Computed values

* inverse Heusler SnNiMn2: r²SCAN formation enthalpy -0.11 eV atom⁻¹
* CuCo3V (space group R-3m): r²SCAN formation enthalpy -0.01 eV atom⁻¹
* TaS2Br2 (space group C2/m): r2SCAN+rVV10 formation enthalpy -0.95 eV atom⁻¹
* Be4HfC3 (space group R-3m): r²SCAN formation enthalpy -0.44 eV atom⁻¹
* chalcopyrite CuBTe2: r2SCAN+rVV10 formation enthalpy 0.10 eV atom⁻¹
* Au7Pd3 (space group P3): r²SCAN formation enthalpy -0.07 eV atom⁻¹
* ZrCuKSe3 (space group Cmcm): r2SCAN+rVV10 formation enthalpy -1.32 eV atom⁻¹
* Ti3BO (space group Pmn21): r²SCAN formation enthalpy -1.51 eV atom⁻¹
* Sr9O8S (space group P-3m1): r²SCAN formation enthalpy -2.87 eV atom⁻¹
* Bi2Sn8HgIr7Rh2 (space group R-3m): r²SCAN formation enthalpy -0.22 eV atom⁻¹
* Co3Ge (space group P-6m2): GGA-PBEsol formation enthalpy 0.09 eV atom⁻¹
* Al18Mo2Mg3 (space group Fd-3m): r²SCAN formation enthalpy -0.16 eV atom⁻¹
* ordered Ga2Ge0.5Si0.5Te2 (space group P3m1): r2SCAN+rVV10 formation enthalpy -0.32 eV atom⁻¹
* LaCo3Ga4 (space group P4/mmm): r²SCAN formation enthalpy -0.21 eV atom⁻¹
* KV3O8 (space group Pc): r2SCAN+rVV10 formation enthalpy -2.51 eV atom⁻¹
* BaZnC2N4 (space group I-42d): r²SCAN formation enthalpy -0.58 eV atom⁻¹
* AlPmO3 (space group R-3c): r²SCAN formation enthalpy -3.59 eV atom⁻¹
* Fe13O20 (space group I41/a): r2SCAN+U formation enthalpy -1.63 eV atom⁻¹
* GdNaO2 (space group R-3m): r²SCAN formation enthalpy -2.93 eV atom⁻¹
* Ba10Zr4TiS20 (space group I4/m): vdW-DF3-opt2 formation enthalpy -2.03 eV atom⁻¹
* HfErHoB6 (space group P6mm): r2SCAN+rVV10 formation enthalpy -0.86 eV atom⁻¹
* Bi8Ba8AtCl39 (space group P1): HSEsol formation enthalpy -1.72 eV atom⁻¹
* Bi2Te3 (space group Pnma): r2SCAN+D4 formation enthalpy -0.22 eV atom⁻¹ [experiment: Bi2Te3 (R-3m): formation enthalpy -77.4 kJ/mol, or -0.16 eV/atom (298 K)]
* TaTi2CsS6 (space group P63/mcm): r²SCAN formation enthalpy -1.53 eV atom⁻¹